Calculated properties

Compound & Symmetry & Case & Theory & Remark & Result \\
\hline
the reaction Zr(N(CH3)2)2* → Zr(N(CH3)2)* + N(CH3)2* on Si-terminated ZrSi2(021) (axes c < a < b) & - & - & harmonic transition-state theory on RPBE//rev-vdW-DF2 & - & log10 of the forward rate coefficient in s⁻¹ at 200 °C 5.5; log10 of the forward rate coefficient in s⁻¹ at 300 °C 6.8; log10 of the forward rate coefficient in s⁻¹ at 400 °C 7.8; common logarithm of the rate constant of the back reaction in s⁻¹ per site, at 300 °C and unit coverages 1.9 \\
O₂ adsorbed on the Si-terminated C54 TiSi₂(111) surface & - & - & rev-vdW-DF2 & this method missed its lab check; some starts fell apart, so it may be short-lived & adsorption energy E_ads (negative = bound) -2.47 eV; ΔE_f [H₂O(g)/H₂(g) reference] 2.38 eV \\
bixbyite In₂O₃ & - & beryllium atom occupying an indium lattice site (BeIn), In site surrounded by 6 O atoms averaging 2.19 Å away, m_tot(q = +1) = 2 μB, m_tot(q = 0) = 1 μB & r²SCAN & the same atoms are lower as another defect; such values missed their lab check & effective mode energy in charge state +1, one-dimensional +1/0 configuration coordinate 25 meV; E(q = 0, R_eq of q = +1) − E(q = 0, R_eq of q = 0) 0.65 eV; electron–phonon coupling strength (Huang–Rhys factor) in charge state 0, from the geometry of charge state +1 17; effective mode energy in charge state 0, one-dimensional +1/0 configuration coordinate 32 meV; photoluminescence linewidth at 0 K for recombination of a conduction-band electron with the defect in charge state +1 0.35 eV \\
amorphous InGaZnO4 of low density (5.53 g/cm³) & - & O atom (bonded to 1 In, 1 Ga and 1 Zn; 2.69 Å from the defect) at an O vacancy holding one H (charge +1; as H on metal; the missing O was bonded to 2 In, 1 Ga and 1 Zn; nearest metals Ga at 1.7 Å, Zn at 2.0 Å, In at 2.6 Å, In at 2.9 Å and Ga at 3.2 Å) & r²SCAN & such values missed their lab check; a learned potential made the glass & ¹⁷O QCC (C_Q) 5.60 MHz; quadrupolar asymmetry 0.89 \\
MoO(NH3)Cl3 adsorbed on Mo/N-terminated β-Mo2N(001) & - & - & rev-vdW-DF2 & - & shortest bond from adsorbate Mo to surface Mo 2.80 angstrom; minimum bond length from adsorbed-species chlorine to surface molybdenum 2.47 angstrom; minimum bond length from adsorbed-species oxygen to surface molybdenum 1.99 angstrom; longest Mo–Cl bond in the adsorbed species 2.50 angstrom; Mo–N bond length in the adsorbate 2.28 angstrom; N–H bond length in the adsorbate 1.02 angstrom \\
Ag & Fm-3m & free-standing 1.55 nm diameter [100] nanowire, 45 atoms per repeat, 300 K, current along the wire & r²SCAN & not checked against measurements & Sharvin conductance 18.5 G₀; specific ballistic conductance G_b/A 0.754 ×10¹⁵ S/m²; ballistic conductance per unit area normalised by its bulk value 0.881; σ/σ_bulk in the constant relaxation time approximation with τ = τ_bulk 0.712 \\
amorphous Ta₃₆Si₁₄N₅₀ with one Ta atom replaced by In & - & mean value over the sites sampled & RPBE on r2SCAN geometries & not checked against measurements; a learned potential made the glass; only 1 site gave a value & E_f of the substitutional defect relative to bulk In and bulk Ta 2.60 eV \\
reaction MoCl4(g) + 3/2 Si2H6(g) → MoSi2(s) + SiCl4(g) + 9/2 H2(g) & - & - & r2SCAN+rVV10//rev-vdW-DF2 & this method missed its lab check, putting depositions too far uphill & reaction energy from total electronic energies -4.52 eV; reaction free energy at 200 °C with each gas at 1 bar -5.74 eV; reaction free energy at 300 °C with each gas at 1 bar -5.96 eV; reaction free energy at 400 °C with each gas at 1 bar -6.19 eV \\
amorphous TiO2 with 4.1 OH per nm² & - & (dimethylamino)trimethylsilane adsorbed, 1.46 nm² cell & r2SCAN+rVV10 & not checked against measurements; one patch of a glass that a learned potential made & non-dissociative adsorption energy (negative if bound) -1.22 eV \\
WSi₂(001)/Pca2_1-Hf₀.₅Zr₀.₅O₂(001)/WSi₂(001) junction in short circuit with Si termination of both electrodes & - & 8 cation planes thick, ordered alloy, tetragonal WSi2 strained to fit the film, abrupt single-domain model, polarization counted from cubic fluorite & PBEsol on r2SCAN+rVV10 geometries & not checked against measurements & out-of-plane electric field in the film (negative when opposite to the polarization) 3.2 MV/cm \\
amorphous Ga-Zn oxide (Ga:Zn = 2:1) & - & Zn atom (bonded to 4 O; to 3 O without the defect; 3.26 Å from the defect) at an O vacancy (charge 0; the missing O was bonded to 1 Ga and 2 Zn; nearest metals Zn at 1.3 Å, Ga at 1.8 Å, Zn at 2.8 Å, Ga at 3.0 Å and Zn at 3.1 Å) & r²SCAN & such values missed their lab check; a learned potential made the glass; includes a lasting rearrangement of the glass & electric quadrupole interaction constant C_Q(⁶⁷Zn) 18.8 MHz; quadrupolar asymmetry 0.51 \\
TaN & P6̄2m, hexagonal & H trapped at a vacancy of Ta, energetically most favorable Ta site, H adjacent to 3 Ta and 6 N, including the cost of creating the vacancy, relative to gas-phase H₂ and elemental Ta & r²SCAN & not checked against measurements & heat of solution without zero-point correction 2.75 eV; solution energy E_sol including zero-point energy 2.85 eV \\